First-principles data

Compound	System	Method	Remark	Result
clean TiN(100) slab	surface Ti atom (bonded to 5 N, and to N of the adsorbate; 0.2 Å above the adsorbate-free surface's top heavy atom) beside the adsorbed product of the step Hf(NEtMe)4 → Hf(NEtMe)3* + NEtMe*, coverage 0.86 per nm²	r²SCAN ΔSCF on r²SCAN+rVV10 geometries	its lab check passed, but had no case like this; the product may have lower forms	core-level Ti 2p3/2 binding-energy shift (relative to the substrate's own line) 0.52 eV; initial-state part of the Ti 2p3/2 shift (relative to the substrate's own line) 0.53 eV; final-state (screening) part of the Ti 2p3/2 shift (relative to the substrate's own line) -0.01 eV
clean C54-TiSi₂(001) slab	Ti atom (in Cl3Ti; bonded to 3 Cl, and to 2 Si and 2 Ti of the surface) of reacted TiCl4 (split into Cl3Ti (on Si and Ti) and Cl (on Ti)), coverage 0.64 per nm²	r²SCAN ΔSCF on r²SCAN+rVV10 geometries	not checked against measurements; the thin slab distorts; the surface is metastable, as it has a lower form; other products may be lower; less sure for a transition metal in a compound	core-level Ti 2p3/2 binding-energy shift (relative to Ti bonded to 4 Cl in gaseous TiCl4, after adding the adsorbate-free surface's work function) -6.79 eV; initial-state part of the Ti 2p3/2 shift (relative to Ti bonded to 4 Cl in gaseous TiCl4, after adding the adsorbate-free surface's work function) -3.16 eV; final-state (screening) part of the Ti 2p3/2 shift (relative to Ti bonded to 4 Cl in gaseous TiCl4, after adding the adsorbate-free surface's work function) -3.63 eV
bare anatase TiO2(101)	surface Ti atom (bonded to 5 O, and to Br of the adsorbate; 0.5 Å below the adsorbate-free surface's top heavy atom) beside reacted HBr (split into Br (on Ti) and H (on O)), coverage 0.86 per nm²	PBEsol ΔSCF on r²SCAN+rVV10 geometries	its lab check passed, but had no case like this; other products may be lower; less sure for a transition metal in a compound	core-level Ti 2p3/2 binding-energy shift (relative to the substrate's own line) -0.08 eV